With DFT-LDA, we obtain for the point defect Bi_{Sc} in Sb1 Sc2 Se1 [R-3m] (sublattice concentration 1/14) a DOS near EF (about ±0.4 eV) of 0.514 states/eV per atom.